When an interstitial tantalum atom in β-Si3N4 (space group P6_3/m) (charge 0, spin 1/2, about S6 symmetry, nucleus: Si with 4 N at 1.73 to 1.75 Å, 3.48 Å from the atom with the most spin, mean of 6 alike) is calculated with r²SCAN on HSE06 geometries (remark: the isotropic part lacks core polarization), the A_iso(²⁹Si) is -1.05 MHz and the ²⁹Si anisotropic hyperfine parameter b (with A∥ = a + 2b) is -0.35 MHz.
We ran r²SCAN on HSE06 geometries on a pair made of an interstitial oxygen atom and a silicon vacancy in 4H-SiC (4H polytype, charge -1, spin 1/2, on the hexagonal site of Si, about Cs symmetry, nucleus: Si with 4 C at 1.87 to 1.90 Å, 4.56 Å from the atom with the most spin, mean of 2 alike) (remark: the isotropic part lacks core polarization) and found that its A_iso(²⁹Si) is -11.8 MHz and its ²⁹Si anisotropic hyperfine parameter b (with A∥ = a + 2b) is -1.36 MHz.
When a pair made of an interstitial chlorine atom and substitutional sulfur in diamond cubic Si (charge 0, spin 1/2, about Cs symmetry, nucleus: Si with 3 Si at 2.30 to 2.31 Å, with the most spin) is calculated with hybrid DFT (HSE06) (remark: the isotropic part lacks core polarization), the A_iso(²⁹Si) is -90.3 MHz and the ²⁹Si anisotropic hyperfine parameter b (with A∥ = a + 2b) is -51.6 MHz.
When Al on Si's site next to a vacancy of N in Si2N2O (space group Cmc21) (charge +1, spin 1/2, about C1 symmetry, nucleus: Si with 1 O at 1.59 Å and 2 N at 1.69 Å, 3.12 Å from the atom with the most spin) is calculated with DD-PBE0 on HSE06 geometries (remark: this charge is never the stable one; not fully relaxed; the isotropic part lacks core polarization), the A_iso(²⁹Si) is -138 MHz and the ²⁹Si anisotropic hyperfine parameter b (with A∥ = a + 2b) is -19.7 MHz.
When a silicon substitutional on nitrogen in wurtzite GaN (space group P6_3mc) (charge 0, spin 1/2, about C1 symmetry, nucleus: Si with 4 Ga at 2.22 to 2.31 Å, part of the defect and with the most spin) is calculated with DD-PBE0 on HSE06 geometries (remark: the isotropic part lacks core polarization), the A_iso(²⁹Si) is -3.44 MHz and the ²⁹Si anisotropic hyperfine parameter b (with A∥ = a + 2b) is -60.6 MHz.
When interstitial C in α-quartz SiO2 (space group P3221) (charge -1, spin 1/2, about C1 symmetry, nucleus: Si with 5 O at 1.64 to 1.84 Å, 3.01 Å from the atom with the most spin) is calculated with PBEsol on HSE06 geometries (remark: the isotropic part lacks core polarization), the A_iso(²⁹Si) is -41.0 MHz and the ²⁹Si anisotropic hyperfine parameter b (with A∥ = a + 2b) is -3.42 MHz.